Within PET-OMat-S (machine-learned potential), cubic SnCoCe3 (space group Pm-3m) is found to have a v_L (polycrystal) of 3.324 km/s, a polycrystalline shear wave velocity of 1.577 km/s and a Θ_D (elastic) of 176.0 K.
cubic TlIrZrMg (space group F-43m) was studied in GW (G0W0@PBE), where its computed band gap equals 0.92 eV.
Within HSE06, rhombohedral CaSb2TiO6 (space group R3) is found to have a computed minimum vertical band gap of 4.061 eV.
Within r²SCAN+D4, orthorhombic AlGa3PAs3 (space group Pmm2) ((001) plane strained biaxially by +1%) (remark: without LO-TO splitting) is found to have a highest Γ-point phonon frequency of 419 cm⁻¹.
Within r2SCAN, trigonal Hf6N2O (space group P-31m) (under an applied pressure of 7.5 GPa) is found to have a volume of 14.7 Å^3/atom.
triclinic trizinc divanadate (Zn3V2O8) (space group P-1) was studied in CHGNet 0.3.0 (machine-learned potential), where its volume equals 13.2 Å^3/atom.
Within SevenNet-l3i5 (machine-learned potential), InAl4P3As2 (space group Imm2) (-3.6% biaxial strain in the (001) plane) is found to have a volume of 22.2 Å^3/atom.
BIn3N3P (space group Amm2) was studied in r2SCAN, where its ΔE_f equals -0.10 eV/atom.